Simulation summary

crystal  symmetry  functional  calculated band gap [eV]
TiIrCoCu  Pmmm  PBEsol  0.00